First-principles data

YbNaS<sub>2</sub> (R-3m) by BEEF-vdW => enthalpy of formation -1.59 eV atom⁻¹